Crystal & Symmetry & Theory & Remark & Formation energy from the elements [eV per atom] \\
\hline
W4Sn2TeS7Se4 & P1, No. 1 & r2SCAN+rVV10 & doubtful: it includes the strain energy of another functional's geometry & -0.4 \\
NbVO5 & Pnma, No. 62 & BEEF-vdW & doubtful: it includes the strain energy of another functional's geometry & -2.6 \\